Computed values

1. ThSi2-type BaGe₂: phonons alone in PBEsol, at 300 K electron mean free path at 300 K 3.2 nm
2. Cu₂LuSi₂ [I4/mmm, no. 139]: phonons alone in PBEsol, at 300 K electron mean free path at 300 K 19.1 nm
3. Heusler AlTiNi₂: phonons alone in PBEsol, at 300 K electron mean free path at 300 K 2.5 nm
4. SnMgBa [P4/nmm, no. 129]: phonons alone in PBEsol, at 300 K electron mean free path at 300 K 19.1 nm
5. ThTe [P63/mmc]: phonons alone in PBEsol, at 300 K electron mean free path at 300 K 10.4 nm
6. KPd3HgS2 [R-3m]: phonons alone in PBEsol, at 300 K electron mean free path at 300 K 26.4 nm
7. AlBeTh₂Si₂ [Imm2, no. 44]: phonons alone in PBEsol, at 300 K electron mean free path at 300 K 9.5 nm
8. Ir₂LaSi₂N [I4/mmm, no. 139]: phonons alone in PBEsol, at 300 K electron mean free path at 300 K 5.8 nm
9. Ca₂Na₂N [P3̄m1, no. 164]: phonons alone in PBEsol, at 300 K electron mean free path at 300 K 26.6 nm
10. BaCu2GeAs [I4mm]: phonons alone in PBEsol, at 300 K electron mean free path at 300 K 6.2 nm
11. SrPt3P [P4mm]: phonons alone in PBEsol, at 300 K electron mean free path at 300 K 5.1 nm
12. Ga₃In₆Ir₂Ba [P6/mmm, no. 191]: phonons alone in PBEsol, at 300 K electron mean free path at 300 K 14.5 nm
13. In₄YbNa [P6̄m2, no. 187]: phonons alone in PBEsol, at 300 K electron mean free path at 300 K 8.9 nm
14. AlInTi₄C₂ [P6̄m2, no. 187]: phonons alone in PBEsol, at 300 K electron mean free path at 300 K 17.3 nm
15. AlIr₂Ti₂B₂ [Cmmm, no. 65]: phonons alone in PBEsol, at 300 K electron mean free path at 300 K 16.9 nm
16. Cd₂Hg₂YCs [P3̄m1, no. 164]: phonons alone in PBEsol, at 300 K electron mean free path at 300 K 4.4 nm
17. TlPd₅As [P4/mmm, no. 123]: phonons alone in PBEsol, at 300 K electron mean free path at 300 K 29.9 nm
18. ScSiS [P4/nmm, no. 129]: phonons alone in PBEsol, at 300 K electron mean free path at 300 K 10.0 nm
19. BiBa₂Sb₂ [Immm, no. 71]: phonons alone in PBEsol, at 300 K electron mean free path at 300 K 2.9 nm
20. AlCuPtNi [P4/nmm, no. 129]: phonons alone in PBEsol, at 300 K electron mean free path at 300 K 22.4 nm
21. ReNb₃ [P4/mmm, no. 123]: phonons alone in PBEsol, at 300 K electron mean free path at 300 K 14.2 nm
22. ZnPtLi₂ [F4̄3m, no. 216]: phonons alone in PBEsol, at 300 K electron mean free path at 300 K 14.1 nm
23. Sc2ON [R-3m]: phonons alone in PBEsol, at 300 K electron mean free path at 300 K 10.9 nm
24. HfSiSe [P4/nmm]: phonons alone in PBEsol, at 300 K electron mean free path at 300 K 23.1 nm
25. SrZnGe [P63/mmc]: phonons alone in PBEsol, at 300 K electron mean free path at 300 K 10.3 nm
26. Ti₂NaO₂N [P3̄m1, no. 164]: phonons alone in PBEsol, at 300 K electron mean free path at 300 K 2.8 nm
27. PtLi [P6₃/mmc, no. 194]: phonons alone in PBEsol, at 300 K electron mean free path at 300 K 25.8 nm
28. Hg₂SrSb [Cmcm, no. 63]: phonons alone in PBEsol, at 300 K electron mean free path at 300 K 6.2 nm
29. AcBa₂N₂ [P3̄m1, no. 164]: phonons alone in PBEsol, at 300 K electron mean free path at 300 K 3.7 nm
30. ZnSrSi [P6₃/mmc, no. 194]: phonons alone in PBEsol, at 300 K electron mean free path at 300 K 9.3 nm
31. BiHgNa [F4̄3m, no. 216]: phonons alone in PBEsol, at 300 K electron mean free path at 300 K 24.7 nm
32. AuCu3-type Pd₃Lu: phonons alone in PBEsol, at 300 K electron mean free path at 300 K 17.0 nm